Ba₂MgO₃ (Immm) was studied in DFT (PBEsol), where its calculated band gap equals 1.85 eV.
Li₄NCl (R3̄m) ((0001) plane strained biaxially by +1%) was studied in GLLB-SC (remark: doubtful), where its mean electron effective mass equals 0.46 electron masses.
Within r2SCAN meta-GGA, CoBiTe (Pmn2₁) (remark: without LO-TO splitting) is found to have a highest zone-center phonon frequency of 236 cm⁻¹.
Sb₄Se₄I₃Cl (Cm) was studied in r2SCAN+D3(BJ), where its formation energy equals -0.48 eV per atom.
Within HSE06 hybrid DFT, L12 FeCu₃ (remark: not the ground state) is found to have a lowest optical phonon at the zone centre (negative if imaginary) of 148.1 cm⁻¹.
BiAlF₆ (R3̄) was studied in SevenNet-l3i5 (machine-learned potential), where its elastic constant C44 equals 35.03 GPa, its Poisson's ratio (Hill average) equals -0.038, its longitudinal speed of sound in a polycrystal equals 2.955 km/s, its transverse speed of sound in a polycrystal equals 2.127 km/s and its elastic Debye temperature equals 275.3 K.
Within HSE06 hybrid DFT, AuAgCuZn (F4̄3m) is found to have a density of states within about 0.2 eV of the Fermi level of 0.231 states/eV per atom and a mean Fermi velocity of 15.14 10⁵ m/s.
Within DFT (PBEsol), akimotoite (MgSiO3) (R-3) is found to have a lowest optical phonon at the zone centre (negative if imaginary) of 282.6 cm⁻¹, a mean lattice thermal conductivity at 300 K of 23.69 W/(m K), a lattice thermal conductivity across the c axis at 300 K of 26.23 W/(m K), a lattice thermal conductivity along the c axis at 300 K of 18.63 W/(m K) and a mean lattice thermal conductivity at 300 K with a single isotope of each element of 24.14 W/(m K). Experiment gives MgSiO3 (enstatite, Pbca) a thermal conductivity of 4.5 W/(m K) (298 K, average of literature measurements, mostly 20-35 C), a thermal conductivity of 4.34 W/(m K) (293 K) and a thermal conductivity of 4.47 W/(m K) (293 K).
Within MACE-MPA-0 (machine-learned potential), CaPtMnSi2 (I-4m2) is found to have a bulk modulus of 101 GPa.
Within HSE06 hybrid DFT, Cd₈S₇Se (P3m1) is found to have a calculated smallest direct gap of 1.748 eV.
Within HSE06 hybrid DFT, LiZrSe₂ (P3̄m1) (-0.75% uniaxial strain parallel to [0001]) is found to have a lowest optical phonon at the zone centre (negative if imaginary) of 146.8 cm⁻¹.
Within DFT (PBEsol), BaSrZnAl (R3m) is found to have a bulk modulus of 17 GPa.
Within DFT (PBEsol), MgZnO₂ (Cmmm) (under 1.5 GPa pressure) (remark: doubtful: the pseudopotential, basis or grid may have caused an error) is found to have a lowest optical phonon at the zone centre (negative if imaginary) of 63.96 cm⁻¹.
Within r2SCAN meta-GGA, YP₅ (P2₁/m) (-1.6% uniaxial strain parallel to [010]) is found to have a lowest optical phonon at the zone centre (negative if imaginary) of 105.8 cm⁻¹.
Within DFT (PBEsol), CaAg₂S₄ (I4₁/a) is found to have a volume of 20.5 Å³ per atom.
Within HISS+SOC, In₂Ga₃Sb₅ (I4̄m2) is found to have a calculated smallest direct gap of 0.450 eV. As measured, Ga0.6In0.4Sb (alloy, F-43m) has a band gap of 0.4 eV (polycrystal, 300 K, electrical and optical).